HSE run on V_Si near the SiO2/Si(111) interface, 7.8 Å from interface 2 into the Si, bonded to 4 Si atoms (remark: one site in one model; a nearby site is lower; a lower state of another sort isn't counted; this method missed its lab check) finished: vertical level above valence band of Si (charge 0 to -1) = 1.00 eV, relaxation energy after the vertical transition (charge 0 to -1) = 0.20 eV, vertical level above valence band of Si (charge -1 to 0) = 0.63 eV, relaxation energy after the vertical transition (charge -1 to 0) = 0.17 eV, mass-weighted displacement ΔQ between the charge states (0/-1) = 2.6 amu^½ Å
HSE run on O vacancy near the interface of HfO2/SiO2 on Si(001) (model 2), 1.1 Å inside the amorphous HfO2 layer from interface 3 (second SiO2/HfO2 boundary), 2 Hf and 1 Si neighbours bonded (remark: one site in one model; one charge is only metastable; this method missed its lab check; includes rebonding) finished: vertical level above valence band of Si (charge +1 to 0) = 1.33 eV, relaxation energy after the vertical transition (charge +1 to 0) = 1.65 eV, mass-weighted displacement ΔQ between the charge states (+1/0) = 18.2 amu^½ Å